DFT results

Task: estimate the LAK result for CeS2 (Fm-3m).
Answer: strong-absorption onset (α = 10 μm⁻¹) 1.304 eV, reflectance at 589 nm 35.27 %, refractive index at 589 nm 2.739, optical extinction coefficient at a wavelength of 589 nm 1.716, refractive index at 193 nm 2.763 and optical extinction coefficient at a wavelength of 193 nm 1.381